Crystal  Case  Functional  Remark  Binding energy (positive if bound) relative to 2 separate atoms of interstitial H 5.4 Å into the amorphous HfO2 (Fermi level at mid-gap of amorphous In2O3) [eV]
missing O atom with 2 H atoms added, near the boundary of amorphous HfO2 on amorphous In2O3  2.0 Å from interface 1 on the amorphous HfO2 side  HSE06  one site in one model; a lower structure may be missing; the passivant doesn't stay bonded at the defect; binding against interstitial H probably comes from the glass's unlike sites, not an attraction; not checked against measurements  0.87